1. Si3N4, recoiling Si atom, β-Si3N4 structure, bonded to 4 N, 182-atom cell at 0 K, kicked about 3° off [11-20], 25° from pointing at a bonded neighbour, on a line that passes 0.7 Å from the N atom 1.6 Å ahead, one trajectory after a recoil of 39.1 eV: r2SCAN molecular dynamics recoil atom displacement after 3.43 fs 0.54 Å, recoil atom displacement after 4.84 fs 0.74 Å, recoil atom displacement after 7.18 fs 0.99 Å, recoil atom displacement after 11.37 fs 1.34 Å, recoil atom displacement after 16.87 fs 1.75 Å, recoil atom displacement after 24.65 fs 2.21 Å
2. a free-standing (-111) film of 6 cation layers cut from monoclinic (P21/c) Hf0.5Zr0.5O2, Hf and Zr in alternate planes, bare, doped with 2 N for O and 1 O vacancy per 44 Å² cell, dopants in the second cation layer: one-shot HSE06 on r2SCAN+rVV10 orbitals and geometries (remark: the same calculation in r2SCAN+rVV10 missed its lab check; includes a move of the O vacancy to the surface) ΔE_seg referenced to the centre of the slab (negative favours segregation) -0.423 eV per N
3. acetylacetone (enol) adsorbed on Si(100)-(2×1), with one OH and one H on each dimer, and every OH on the same side of the row, coverage 0.85 per nm², reacted: 1 of its O on 1 Si, 1 of its C on 1 Si, inserted into a surface bond, and in the surface 1 Si-Si bond opened: rev-vdW-DF2//r2SCAN+rVV10 (remark: not checked against measurements; other products may be lower) reactive adsorption energy from the gas (negative if exothermic) -1.06 eV
4. AlCu3 (space group #59), disorder due to antisite defects, long-range order parameter 0.00, where 1 is ordered and 0 random: r2SCAN on PBEsol geometries DOS at EF 0.29 states/(eV atom), per-atom energy increase over the pristine crystal 0.066 eV/atom